DFT results

1. ZrTiN$_2$ [P4/mmm, No. 123]: DFT (PBEsol) longitudinal wave speed c$_L$ in a polycrystal 8.846 km s⁻¹, transverse wave speed c$_T$ in a polycrystalline solid 5.163 km s⁻¹, θ$_D$ from the mean sound velocity 773.5 K
2. HfSiC$_2$ [P-4m2, No. 115], (001)-plane biaxial strain: +1.5%: LAK strain energy E$_s$ 5.017 meV per atom, mean in-plane stress σ$_∥$ (positive = tensile) 4.080 GPa
3. orthorhombic barium bromide [Pnma, No. 62]: DFT (PBEsol) isotropic shear modulus μ (Hill approximation) 10.48 GPa, Young's modulus E in the Hill approximation 27.98 GPa, ν$_H$ 0.334, longitudinal wave speed c$_L$ in a polycrystal 2.904 km s⁻¹, transverse wave speed c$_T$ in a polycrystalline solid 1.449 km s⁻¹
4. K$_2$Te (potassium telluride) [Fm-3m, No. 225], (001)-plane biaxial strain: +2%: DFT (PBEsol) conduction-band effective mass 0.29 mₑ
5. LiF (lithium fluoride) [Fm-3m, No. 225]: DFT (PBEsol) unit-cell edge length a 3.998 Å, volumetric mass density 2.695 g/cm^3, ⟨d$_{NN}$⟩ 1.999 Å, shortest Li nearest-neighbour distance 1.999 Å, d$_{max}$ from Li to its first coordination shell 1.999 Å; vs measured: a = 4.03 Å (rock-salt), density = 2.64 g/cm³ (NaCl type)
6. KI [Fm-3m], on the lattice of RbI: DFT (PBEsol) ⟨d$_{NN}$⟩ 3.647 Å, mean K-site bond distance (CN = 6) 3.647 Å
7. LiNbO2 [P63/mmc]: DFT (PBEsol) (remark: without LO-TO splitting) highest phonon wavenumber at q = 0 (without LO–TO splitting) 704 cm^-1
8. GaAl2Sb2As [I-4m2]: BLYP+D3 orientationally averaged effective hole mass (harmonic average) 0.078 mₑ, isotropic shear modulus μ (Hill approximation) 33.73 GPa, Young's modulus E in the Hill approximation 83.40 GPa, elastic tensor component C$_{11}$ 104.5 GPa, elastic tensor component C$_{12}$ 15.86 GPa
9. LaGa$_2$ [P6/mmm, No. 191]: DFT (PBEsol) D(E) averaged from about 0.2 eV below to about 0.2 eV above E$_F$ 0.550 states/eV per atom, mean Fermi speed 4.581 10⁵ m/s, isotropic shear modulus μ (Hill approximation) 56.61 GPa, Young's modulus E in the Hill approximation 135.3 GPa, elastic tensor component C$_{11}$ 165.5 GPa, elastic tensor component C$_{12}$ 41.34 GPa
10. HfNiGe [F-43m, No. 216]: LDA (VWN) computed band-gap energy 0.6 eV
11. Na2ClF [P4/mmm]: BLYP atomic volume 19 A^3/atom
12. TiMoN2 [P63/mmc]: RPBE computed band-gap energy 0.0 eV